First-principles data

MnFe₇ [R3̄m]
functional: r²SCAN, from the Fermi surface
mean plasma frequency: 5.16 eV

Cs₂Tc₃Ge₃ [P6̄m2]
functional: r²SCAN+rVV10, from the Fermi surface
mean plasma frequency: 1.96 eV